Computed values

Task: estimate the optB88-vdW result for W2Si (I4/mcm) (on the lattice of Ta2Si).
Answer: electronic DOS in a window of about ±0.2 eV centered on the Fermi energy 0.682 states/eV per atom